wurtzite AlN [P63mc] / HSE06 / calculated band gap 5.60 eV; vs measured: band gap 6.2 eV (adamantine, 300 K)
GeSi3 [R-3m, #166] / HSE06 / calculated band gap 0.95 eV
Pb2Bi2Cu2O4TeSe [P4mm] / HSE06 / calculated band gap 0.37 eV
lanthanum bismuth magnesium oxide (LaBiMg6O9) [P-1, #2] / r2SCAN / calculated band gap 1.98 eV